Formula; Space group; Case; Functional; Result
NaB(OH)4; P212121; -; r2SCAN meta-GGA; "αe 3.10; electron polaron binding energy 202 meV; effective mass of the electron polaron 1.0 m_0; hole polaron coupling constant (Froehlich alpha) 14.0; average ħω_LO 62 meV"
Y2HfS5; Pnma; at 300 K; r2SCAN meta-GGA; "cutoff frequency for 50% of the phonon heat transport in 100 nm grains 61 cm⁻¹; cutoff frequency for 90% of the phonon heat transport in 100 nm grains 158 cm⁻¹"
NaBaSbS3; P21/c; -; r²SCAN+rVV10; "closest Sb–S contact distance 2.42 angstrom; closest Na–S contact distance 2.77 angstrom; closest Ba–S contact distance 3.13 angstrom"
Ca3AsP; P21/c; 300 K; r²SCAN+rVV10; "ω at 50% κph accumulation 49 cm⁻¹; ω at 90% κph accumulation 170 cm⁻¹"
Ta4AlC2; Cmcm; Ta 4f core-level photoemission, reference: tantalum, in space group 229; r2SCAN meta-GGA; "core-electron binding energy (CEBE) measured from the Fermi level 22.82 eV; shift in binding energy 1.22 eV; initial-state component of the XPS chemical shift 1.08 eV; final-state relaxation component of ΔBE 0.14 eV"
Cu2Ga2TeS3; C2; at 600 K; r2SCAN meta-GGA; "phonon thermal conductivity 3.5 W/m·K; monoisotopic lattice thermal conductivity 3.5 W/m·K; lattice thermal conductivity at a grain size of 100 nm 2.0 W/m·K; phonon thermal diffusivity Dph 1.8 mm²/s; ρc_v 1.97 MJ/(m³ K); heat-capacity-weighted relative anharmonic linewidth (% of phonon frequency) 6.5"
SrSiN2; P21/c; electrons in the conduction band; HSE06 + spin-orbit coupling; "max. power factor/τ (Seebeck magnitude ≥ 100 μV/K, T = 300 K) 2.7 ×10¹⁰ W/(m K² s); max. power factor/τ (Seebeck magnitude ≥ 100 μV/K, T = 600 K) 15 ×10¹⁰ W/(m K² s)"
Sc5Sb4Te; I4/m; -; r2SCAN meta-GGA; bulk resistivity at room temperature 20.0 μΩ·cm